First-principles data

Formula, Space group, Case, Method, Remark, Result
FeSe, -, "free-standing 2D crystal, +1% uniaxial strain along the shortest lattice vector", PBE, doubtful, DOS near EF (about ±0.2 eV) 0.711 states/eV per atom; energy difference ΔE with respect to the unstrained lattice 0.455 meV per atom; 2D uniaxial stress σ (positive in tension) 0.466 N/m
NaLiAl2Se4, P4/mmm, -, PBE, -, DOS near EF (about ±0.2 eV) 0.357 states/eV per atom; arithmetic mean of the Voigt and Reuss shear moduli 31.34 GPa; VRH Young's modulus 79.30 GPa; elastic stiffness constant C11 107.9 GPa; elastic stiffness constant C12 25.09 GPa; elastic stiffness constant C13 25.85 GPa
La2CuP2Se, P-6m2, -, PBEsol, -, DOS near EF (about ±0.2 eV) 0.825 states/eV per atom
TiW4Ru5, P4/mmm, +2.4% (001) biaxial strain, revTPSS, -, DOS near EF (about ±0.2 eV) 0.879 states/eV per atom; average in-plane stress (σxx + σyy)/2 (tensile > 0) 9.416 GPa
Mn2AsPS6, -, "free-standing 2D crystal, in-plane strain: +6%, biaxial", r2SCAN, doubtful, E_vac − E_CBM 6.0 eV
AlAgO3, Pm-3m, -, MACE-MPA-0 (machine-learned potential), -, wavenumber of the lowest-lying optical phonon at the Brillouin zone centre (negative if imaginary) -366.5 cm⁻¹
Al2SnO5, Pnma, -, PBEsol, -, CBM effective mass 0.36 m_e
Pb2ZrTiO6, P4mm, "-4.5% biaxial strain in (001), no Poisson relaxation", LDA, -, energy difference ΔE with respect to the unstrained lattice 68.08 meV per atom; average in-plane stress (σxx + σyy)/2 (tensile > 0) -19.90 GPa